| compound | case | theory | remark | result |
|---|---|---|---|---|
| bare (111) face of copper | methoxo(methyl)bis(methylcyclopentadienyl)hafnium adsorbed on a full inhibitor layer of aniline (bound by aniline → C6H6N* + ½ H2; 5.4 per nm²), less one molecule per cell,, 1.48 nm² supercell | transition-state theory on optB88-vdW//r2SCAN+rVV10 | not checked against measurements; with estimated vibrations | log10 of the rate constant of molecular desorption in s⁻¹ (150 °C) 10.1; log10 of the rate constant of molecular desorption in s⁻¹ (250 °C) 11.7; log10 of the rate constant of molecular desorption in s⁻¹ (350 °C) 12.9 |
| bare Ru(0001) | (1-ethyl-1,4-cyclohexadiene)(ethylbenzene)ruthenium adsorbed on a full inhibitor layer of ethanol (bound by EtOH → C2H5O* + ½ H2; 5.7 per nm²), 1.57 nm² cell | transition-state theory on rev-vdW-DF2//r2SCAN+rVV10 | not checked against measurements; with estimated vibrations | log10 of the rate constant of molecular desorption in s⁻¹ (150 °C) 12.5 |
| a-SiO2 (4.1 OH/nm²) | MoCl5 adsorbed on a full inhibitor layer of dichlorodimethylsilane (bound by SiMe2Cl2 + H* → SiC2H6Cl* + HCl; 2.8 per nm²), 1.45 nm² supercell | transition-state theory on HSE06-D3(BJ)//r2SCAN+rVV10 | not checked against measurements; one patch of a glass that a learned potential made; the slab has a lower form; with estimated vibrations | log10 of the rate constant of molecular desorption in s⁻¹ (250 °C) 11.6; log10 of the rate constant of molecular desorption in s⁻¹ (400 °C) 12.7 |
| amorphous Al2O3 with 7.2 OH per nm² | H2 adsorbed on a full inhibitor layer of (diethylamino)trimethylsilane (bound by SiMe3(NEt2) + H* → SiC3H9* + C4H11N; 2.7 per nm²), 1.11 nm² cell | transition-state theory on HSE06-D3(BJ)//r2SCAN+rVV10 | r2SCAN+rVV10 missed its lab check on layers' densities and losses; one patch of a glass that a learned potential made; the slab has a lower form | log10 of the rate constant of molecular desorption in s⁻¹ (250 °C) 13.0; log10 of the rate constant of molecular desorption in s⁻¹ (350 °C) 12.9; log10 of the rate constant of molecular desorption in s⁻¹ (450 °C) 12.9 |
| amorphous Si3N4 with surface densities of 4.3 NH2 and 4.3 NH per nm² | tetrakis(dimethylamido)hafnium adsorbed on a full inhibitor layer of 1,2,4-triazole (bound by triazole + NH2* → C2H2N3* + NH3; 3.4 per nm²), 1.16 nm² supercell | transition-state theory on rev-vdW-DF2//r2SCAN+rVV10 | not checked against measurements; one patch of a glass that a learned potential made; the slab has a lower form; with estimated vibrations | log10 of the rate constant of molecular desorption in s⁻¹ (150 °C) 12.3 |
| bare (110) face of molybdenum | (diisopropylamino)silane adsorbed on a full inhibitor layer of (dimethylamino)trimethylsilane (bound by SiMe3(NMe2) → SiC5H14N* + ½ H2; 2.0 per nm²), 1.54 nm² supercell | transition-state theory on optB88-vdW//r2SCAN+rVV10 | not checked against measurements; its electronic state is in doubt; with estimated vibrations | log10 of the rate constant of molecular desorption in s⁻¹ (150 °C) 12.3 |
| bare (110) face of tungsten | tricarbonyl(trimethylenemethane)ruthenium adsorbed on a full inhibitor layer of pyridine (bound by pyridine → C5H4N* + ½ H2; 4.7 per nm²), 1.48 nm² supercell | transition-state theory on optB88-vdW//r2SCAN+rVV10 | not checked against measurements; with estimated vibrations | log10 of the rate constant of molecular desorption in s⁻¹ (150 °C) 11.8; log10 of the rate constant of molecular desorption in s⁻¹ (250 °C) 12.9 |
| hydroxylated m-ZrO2(-111) with 4.5 bridging OH/nm² | tetrakis(dimethylamido)hafnium adsorbed on a full inhibitor layer of ethanol (bound by EtOH + OH* → C2H5O* + H2O; 4.5 per nm²), 1.33 nm² supercell | transition-state theory on r2SCAN+rVV10 | not checked against measurements; with estimated vibrations | log10 of the rate constant of molecular desorption in s⁻¹ (150 °C) 12.6 |
| a-HfO2 (6.7 OH/nm²) | (cyclopentadienyl)tris(dimethylamido)hafnium adsorbed on a full inhibitor layer of ethanol (bound by EtOH + OH* → C2H5O* + H2O; 5.9 per nm²), 1.19 nm² supercell | transition-state theory on rev-vdW-DF2//r2SCAN+rVV10 | not checked against measurements; one patch of a glass that a learned potential made; with estimated vibrations | log10 of the rate constant of molecular desorption in s⁻¹ (150 °C) 12.1 |
| H-passivated Si(100)-2×1 with each dimer atom bonded to one H | bis(cyclopentadienyl)dimethylhafnium adsorbed, 1.18 nm² supercell | transition-state theory on optB88-vdW//r2SCAN+rVV10 | not checked against measurements | log10 of the rate constant of molecular desorption in s⁻¹ (150 °C) 10.2; log10 of the rate constant of molecular desorption in s⁻¹ (250 °C) 11.6; log10 of the rate constant of molecular desorption in s⁻¹ (350 °C) 12.5; log10 of the rate constant of molecular desorption in s⁻¹ (450 °C) 13.2 |
| clean (100) surface of TiN | tetrakis(dimethylamido)hafnium adsorbed on a full inhibitor layer of ethanol (bound by EtOH → C2H5O* + ½ H2; 6.7 per nm²), less one molecule per cell,, 1.78 nm² supercell | transition-state theory on optB88-vdW//r2SCAN+rVV10 | not checked against measurements; with estimated vibrations | log10 of the rate constant of molecular desorption in s⁻¹ (150 °C) 9.7; log10 of the rate constant of molecular desorption in s⁻¹ (250 °C) 11.5; log10 of the rate constant of molecular desorption in s⁻¹ (350 °C) 12.7 |
| H-covered Si0.5Ge0.5(100)-(2×1) in which both atoms of every dimer carry one H each | BCl3 adsorbed, 1.22 nm² supercell | transition-state theory on ωB97M-V//r2SCAN+rVV10 | not checked against measurements; one random arrangement of the alloy | log10 of the rate constant of molecular desorption in s⁻¹ (150 °C) 12.4; log10 of the rate constant of molecular desorption in s⁻¹ (250 °C) 13.0 |
| AlN(0001) (3 NH2 + 1 NH3 on every four surface Al atoms) with the surface product of N-H* + MoF6 → N-MoF5* + HF | H2 adsorbed, 1.00 nm² supercell | transition-state theory on optB88-vdW//r2SCAN+rVV10 | not checked against measurements; the polar slab has an unscreened field; the precursor's own reaction is doubtful; the reference surface relaxed to a lower form | log10 of the rate constant of molecular desorption in s⁻¹ (150 °C) 12.8; log10 of the rate constant of molecular desorption in s⁻¹ (250 °C) 12.9; log10 of the rate constant of molecular desorption in s⁻¹ (350 °C) 12.9; log10 of the rate constant of molecular desorption in s⁻¹ (450 °C) 12.9 |
| bare (0001) face of cobalt | tricarbonyl(trimethylenemethane)ruthenium adsorbed on a full inhibitor layer of acetic acid (bound by AcOH → C2H3O2* + ½ H2; 6.8 per nm²), 1.47 nm² supercell | transition-state theory on optB88-vdW//r2SCAN+rVV10 | not checked against measurements; with estimated vibrations | log10 of the rate constant of molecular desorption in s⁻¹ (150 °C) 11.9; log10 of the rate constant of molecular desorption in s⁻¹ (250 °C) 13.0 |